DFT results

PdCuSbSeS in Cmc2₁, No. 36 by BEEF-vdW => volume 21.2 Å³ per atom
V₂Nb₂C₃ in C2/m, No. 12 by DFT-PBEsol => volume 10.9 Å³ per atom